Computed values

According to HISS, a Si dangling bond (backed by two Si and one O) with added H near the interface of Al-doped HfO2/SiO2 on Si(001) (0.6 Å into the Si from interface 1, the upper (001) face of Si against SiO2) (remark: one site in one model; a lower structure may be missing; the same calculation in HSE06 missed its lab check) has a binding energy (positive if bound) relative to a free H atom (charge 0 before and after) of 3.71 eV, a binding energy (positive if bound) relative to a free H atom (Fermi level at the VBM of Si) of 3.29 eV, a binding energy (positive if bound) relative to a free H atom (Fermi level at mid-gap of Si) of 3.71 eV and a binding energy (positive if bound) relative to a free H atom (Fermi level at the CBM of Si) of 3.71 eV.

According to HISS, a dangling bond on a Ga atom bonded to three N, with H added, near the interface of Si<sub>3</sub>N<sub>4</sub> on GaN(1-100) (GaN side of interface 1, d = 0.6 Å) (remark: one site in one model; a lower structure may be missing; not checked against measurements) has a binding energy (positive if bound) relative to a free H atom (charge 0 before and after) of 3.15 eV, a binding energy (positive if bound) relative to a free H atom (Fermi level at mid-gap of GaN) of 1.70 eV and a binding energy (positive if bound) relative to a free H atom (Fermi level at the CBM of GaN) of 3.15 eV.

At the HISS level, H-containing N_Si complex near the SiO<sub>2</sub>/Si(001) interface (model no. 2) (8.3 Å deep in Si, measured from interface 1) (remark: one site in one model; not checked against measurements) shows a binding energy (positive if bound) relative to a free H atom (charge +1 before and after) of 2.31 eV.

According to HSE06, an N vacancy with added H near the interface of SiO2 on GaN(1-100) (0.5 Å into the GaN from interface 1) (remark: one site in one model; includes a wider rearrangement of the stack; its depth differs with its charge; not checked against measurements) has a binding energy (positive if bound) relative to a free H atom (charge +2 before and after) of 3.12 eV and a binding energy (positive if bound) relative to a free H atom (charge +1 before and after) of 2.06 eV.

At the HSE06 level, the V_Si-H complex near the interface of SiO<sub>2</sub> on polar 4H-SiC faces (at a depth of 0.7 Å in 4H-SiC, measured from interface 1 between its Si face (0001) and SiO<sub>2</sub>) (remark: one site in one model; includes a wider rearrangement of the stack; its rebonding leaves an atom further out short of a bond; a broken-symmetry spin state; not checked against measurements) shows a binding energy (positive if bound) relative to a free H atom (charge -1 before and after) of 4.14 eV.

At the HISS level, W_Zn-H complex near the a-Al<sub>2</sub>O<sub>3</sub>/a-InGaZn<sub>4</sub>O<sub>7</sub> interface (a-InGaZn<sub>4</sub>O<sub>7</sub> side of interface 1, d = 6.9 Å) (remark: one site in one model; not checked against measurements) shows a binding energy (positive if bound) relative to a free H atom (charge +4 before and after) of 2.20 eV, a binding energy (positive if bound) relative to a free H atom (Fermi level at the VBM of amorphous InGaZn4O7) of 4.95 eV and a binding energy (positive if bound) relative to a free H atom (Fermi level at mid-gap of amorphous InGaZn4O7) of 3.25 eV.

According to HISS, V_O–H complex near the a-HfO<sub>2</sub>/a-SiO<sub>2</sub> interface, model 2 (a-HfO<sub>2</sub> side of interface 1, d = 1.0 Å) (remark: one site in one model; not checked against measurements) has a binding energy (positive if bound) relative to a free H atom (charge +1 before and after) of 3.85 eV and a binding energy (positive if bound) relative to a free H atom (Fermi level at the CBM of amorphous HfO2) of 1.96 eV.

At the HISS level, C_O-H complex near the a-Al<sub>2</sub>O<sub>3</sub>/a-In<sub>3</sub>GaZn<sub>2</sub>O<sub>8</sub> interface (a-Al<sub>2</sub>O<sub>3</sub> side of interface 1, d = 0.3 Å) (remark: one site in one model; includes a wider rearrangement of the stack; not checked against measurements) shows a binding energy (positive if bound) relative to a free H atom (charge +4 before and after) of 2.05 eV, a binding energy (positive if bound) relative to a free H atom (charge +2 before and after) of 2.52 eV and a binding energy (positive if bound) relative to a free H atom (charge 0 before and after) of 2.77 eV.

At the HISS level, C_O-H complex near the a-HfO<sub>2</sub>/a-InGaZn<sub>4</sub>O<sub>7</sub> interface (a-InGaZn<sub>4</sub>O<sub>7</sub> side of interface 1, d = 3.7 Å) (remark: one site in one model; includes a wider rearrangement of the stack; an unsure charge correction; the passivant doesn't stay bonded at the defect; not checked against measurements) shows a binding energy (positive if bound) relative to a free H atom (Fermi level at mid-gap of amorphous InGaZn4O7) of 4.73 eV and a binding energy (positive if bound) relative to a free H atom (Fermi level at the CBM of amorphous InGaZn4O7) of 3.03 eV.

At the HISS level, a V_O–H complex near the a-SiO<sub>2</sub>/β-Ga<sub>2</sub>O<sub>3</sub>(-201) interface (1.0 Å from interface 1 on the β-Ga<sub>2</sub>O<sub>3</sub> side) (remark: one site in one model; not checked against measurements) shows a binding energy (positive if bound) relative to a free H atom (charge 0 before and after) of 1.74 eV.

At the r²SCAN level, an O vacancy with one extra H atom near the interface between (001)-oriented bixbyite In<sub>2</sub>O<sub>3</sub> and an amorphous Al<sub>2</sub>O<sub>3</sub> overlayer (a-Al<sub>2</sub>O<sub>3</sub> side of interface 2, d = 0.0 Å) (remark: one site in one model; includes a wider rearrangement of the stack; a lower structure may be missing; the passivant doesn't stay bonded at the defect; not checked against measurements) shows a binding energy (positive if bound) relative to a free H atom (Fermi level at the VBM of bixbyite In2O3) of 4.58 eV and a binding energy (positive if bound) relative to a free H atom (Fermi level at mid-gap of bixbyite In2O3) of 3.75 eV.